First-principles data

Compound  Space group  Theory  Energy of mixing from Ga4AsBi3 and B4AsBi3 in the I-42m structure [meV/atom]
Ga3BAsBi3  Cm  hybrid DFT (HSE06)  53.66